DFT results

Calculations on ordered ZrSe0.5Te1.5 [P3m1] with rVV10 yield a bulk modulus of 33 GPa.